Simulation summary

Crystal  Symmetry  Theory  Magnetization M [μ_B/atom]
MgCrN2  No. 33  r2SCAN+rVV10  0.5